Simulation summary

Task: estimate the PBEsol on rescaled r²SCAN geometries result for decohesion at a (001) layer of chromium atoms substituting for molybdenum in tetragonal molybdenum disilicide (I4/mmm) (C11b structure, 2.44 Cr per nm² or 1 per 4 primitive cells of the plane, neutral cell, cut between atomic planes 1.33 Å apart, with Si outermost on both sides) (remark: not checked against measurements).
Answer: change in the rigid work of separation per Cr atom (from the pure crystal's) -0.08 eV, peak traction (in rigid separation, estimated at r2SCAN's peak opening) 35.4 GPa and relative change in the peak traction (from the pure crystal's, estimated at r2SCAN's peak opening) -1.3 %

Q: What does r²SCAN+rVV10 give for restructured clean β-Si3N4(0001) after a surface hydrogen uptake of 5.3 atoms nm⁻² (1.50 nm² cell) (remark: a rebuilt layer, which a real surface needn't reach)?
A: The highest occupied level of the slab's upper half (relative to vacuum) is -5.51 eV and the lowest unoccupied level of the slab's upper half (relative to vacuum) is -1.44 eV.

Q: What does PBEsol on r²SCAN geometries give for Os diffusing by the vacancy mechanism in cubic zirconium mononitride (Fm-3m) (on N's site, paired with a vacancy of N) (remark: not checked against measurements)?
A: The solute-vacancy binding energy (positive if they attract) is 0.03 eV.

Q: What does harmonic transition-state theory on optB88-vdW//rev-vdW-DF2 give for the reaction (CH3)3CNH2* → CH3C(CH2)(CH3)NH2* + H* on Ru(0001) precovered with 1.3 dmbd per nm² (1.59 nm² cell, dmbd: 2,3-dimethylbutadiene) (remark: the same calculation in rev-vdW-DF2 missed its lab check on clean surfaces' barriers; may be too fast, as any rise to the separated fragments isn't counted)?
A: The log10 of the forward rate constant in s⁻¹ (200 °C) is 6.1, the log10 of the forward rate constant in s⁻¹ (300 °C) is 7.2 and the log10 of the forward rate constant in s⁻¹ (400 °C) is 8.0.